the gas-phase reaction Sr(Me-amd)2 + H2O → Sr(OH)(Me-amd) + HMe-amd, Me-amd: N,N'-dimethylacetamidinato by PBE0-D3(BJ) (remark: not checked against measurements; the saddle lies below the separated products; the reactants first form a complex; the barrier from the reactants' complex may be much higher) → ΔH‡ (298 K), one step, relative to separated reactants -74.8 kJ mol⁻¹, activation entropy at 298 K and 1 bar for a single step, relative to separated reactants -146 J/(mol K)
YAG (YAG), magnesium at the aluminum position, on the 16a site with 6 O neighbours at a mean 1.92 Å by r2SCAN with HSE06 band edges + a polaron self-interaction correction (remark: a charge may not be stable; this method missed its lab check on levels) → E_ZPL (electron capture, initial charge 0) 5.09 eV, reorganization energy for electron capture by the q = 0 defect 1.16 eV, mean phonon energy of the q → q − 1 electron-capture transition with q = 0 63 meV, HR factor S, lower limit (e⁻ capture, charge state 0) 18.4, classical barrier height E_b for radiationless electron capture at defect charge 0 3.33 eV, FWHM at 300 K of the luminescence from electron capture by a centre of charge 0 0.69 eV
polar orthorhombic zirconia, silver interstitial defect by r2SCAN with HSE06 band edges (remark: a lower state may be missing; the carriers may be the host's own; such peaks were too low in GaN) → vertical emission energy for radiative hole capture by the -1 state 3.17 eV
one Cu adatom on Cu(111) with substitutional Zr at x = 0.25 in the first atomic layer by transition-state theory on PBEsol with r2SCAN+rVV10's prefactor (remark: not checked against measurements; the added element's arrangement is assumed) → per-path rate constant for hopping in the lowest-barrier direction at 25 °C 27 s⁻¹, per-path rate constant for hopping in the lowest-barrier direction at 100 °C 5000 s⁻¹, per-path rate constant for hopping in the lowest-barrier direction at 250 °C 1.9e+06 s⁻¹, per-path rate constant for hopping in the lowest-barrier direction at 400 °C 5.3e+07 s⁻¹
MoO2Cl2(ads) → MoOCl2(ads) + O(ads) on Mo(110) at an O precoverage of 10.7 nm⁻², 1.12 nm² cell by harmonic transition-state theory on r2SCAN+rVV10//rev-vdW-DF2 (remark: the same calculation in rev-vdW-DF2 missed its lab check on clean surfaces' barriers; the layer has a lower arrangement that the search missed; the barrier may be far too high, as the path may not begin at the reactant's lowest pose; the layer rearranges into a higher form than its reference, and a lower one may exist; may be too fast, as any rise to the separated fragments isn't counted) → log₁₀ of the reaction probability per gas-surface collision at 300 °C, without blocking by the layer 0.0
adsorbate-free Ru (0001) facet, N atom (in H3N2; bonded to 2 H and N, and to Ru of the surface) of the adsorbed product of the step N2H4 → NHNH2* + H* (N2H4 dissociates at a bond to H), coverage 0.99 per nm² by r2SCAN on r2SCAN+rVV10 geometries (remark: the product may have lower forms) → ground-state QTAIM charge of N -0.81 e, final-state partial charge on N from Bader analysis, including the charge of the core hole -0.98 e, adsorbate's uptake of Bader electrons in response to core ionisation (overstates the charge transfer) 0.63
Cl-transfer step from adsorbed RhCl3 to the Rh(111) surface, RhCl3* → RhCl2* + Cl* by harmonic transition-state theory on optB88-vdW//rev-vdW-DF2 (remark: the same calculation in rev-vdW-DF2 missed its lab check on barriers; it probably has a faster way to split; the saddle is mainly another motion than the bond's breaking) → log10(k_1/s⁻¹), forward step, T = 200 °C 7.6, log10(k_1/s⁻¹), forward step, T = 300 °C 8.2, log10(k_1/s⁻¹), forward step, T = 400 °C 8.7, 300 °C reverse rate constant per site at unit coverages, log10(k/s⁻¹) 6.7, log10 of the reaction probability per incident gas molecule at 300 °C 0.0
Si(100) (2×1) reconstructed surface with every dimer atom capped by one H, reaction Si-H* + Ge2H6 → Si-GeH3* + GeH4, 1.18 nm² cell, gas at 10 Pa by transition-state theory on HSE06-D3(BJ)//r2SCAN+rVV10 (remark: r2SCAN+rVV10 missed its lab check on sticking probabilities; with estimated vibrations) → log10(k/s⁻¹) from the adsorbed state at 250 °C -10.1
the gas-phase dissociative ionization e⁻ + ZrMeCl → ZrCl⁺ + CH3 + 2 e⁻ by ωB97M-V//ωB97X-D3(BJ) (remark: not checked against measurements; a ground state's spin is unsure) → 0 K thermochemical threshold energy 9.64 eV
gas-phase dissociative electron attachment e⁻ + TeHPh → TeH⁻ + Ph by CCSD(T)//ωB97X-D3(BJ) (remark: not checked against measurements) → 0 K thermochemical threshold energy 0.68 eV
gas-phase electron-impact dissociative ionization Si(SH)4 + e⁻ → SH⁺ + Si(SH)3 + 2e⁻ by B2GP-PLYP-D3(BJ)//ωB97X-D3(BJ) (remark: not checked against measurements) → 0 K thermochemical threshold energy 13.92 eV
interstitial C at the Σ7 (321)[-111] symmetric tilt grain boundary in CsCl-type RuAl, one solute atom per 1.00 nm² by r²SCAN (remark: not checked against measurements) → lowest segregation energy relative to an interstitial site in bulk RuAl (negative = favored) -1.19 eV
SiO2(101) (α-cristobalite, single SiOH: 4.9 nm⁻²), surface O atom (bonded to H and Si, and to Hf of the adsorbate; level with the adsorbate-free surface's top heavy atom) beside the adsorbed product of the step Hf-O-H* + ZrCl4 → Hf-O-ZrCl3* + HCl (earlier: HfCl4 binds at O-H and loses Cl as HCl, then H2O replaces the grafted group's Cl with OH, releasing HCl (three times)), coverage 0.61 per nm² by HSE06 ΔSCF on r2SCAN+rVV10 geometries (remark: its lab check passed, but had no case like this; the product may have lower forms) → O 1s binding energy (referenced to the vacuum level of the adsorbate-free surface, calibrated to one measured line) 539.86 eV, O 1s chemical shift referenced to the substrate's own O 1s line 1.91 eV
WNi4 (I4/m), r2SCAN structure by r2SCAN + Boltzmann transport with a constant mean free path (remark: not checked against measurements) → orbital contribution to the transverse MR ratio (3-axis avg., B·λ = 100 T·nm) 0.93 %, orbital contribution to the transverse MR ratio (3-axis avg., B·λ = 1000 T·nm) 26 %, orbital Δρ/ρ (B ∥ I, three-axis average, Bℓ = 100 T nm) 0.41 %, orbital Δρ/ρ (B ∥ I, three-axis average, Bℓ = 1000 T nm) 16 %
a-HfO2 with an OH site density of 6.7 sites/nm², reaction O-H* + Hf(MeCp)2Me2 → O-Hf(MeCp)Me2* + MeCpH (Hf(MeCp)2Me2 = dimethylbis(methylcyclopentadienyl)hafnium) at a full inhibitor layer of bis(dimethylamino)dimethylsilane (bound by SiMe2(NMe2)2 + H* → SiC4H12N* + C2H7N; 1.7 per nm²), less one molecule per cell,, 1.19 nm² cell by HSE06-D3(BJ)//r2SCAN+rVV10 (remark: not checked against measurements; a surface atom is drawn up, over an unknown barrier; one patch of a glass that a learned potential made) → energy of the adsorbed products relative to the separated reactants -0.41 eV, E(separated products) − E(separated reactants) 0.54 eV
Cu vacancy on Al-terminated C2/m CuAl(110), ideal cut, lowest-energy termination, cell with β = 125° by r²SCAN (remark: not checked against measurements; its lowest form is Al vacancy plus Al on Cu's site; a lower path may exist; a lower form of the defect may exist; may depend on the cell's size; this ideal face wouldn't be stable in equilibrium; the path runs obliquely to this direction) → Vineyard attempt frequency along [1-10] 110 THz, ν_imag at the saddle point (magnitude), along [1-10] 1.0 THz